First-principles data

When Li₂TbYTe₄ (space group P2/m, no. 10) is calculated with DFT-r2SCAN, the electronic permittivity by r2SCAN is 7.97.
When BiZn₆IO₈F₈ (space group P2/m, no. 10) is calculated with DFT-r2SCAN, the electronic permittivity by r2SCAN is 3.66.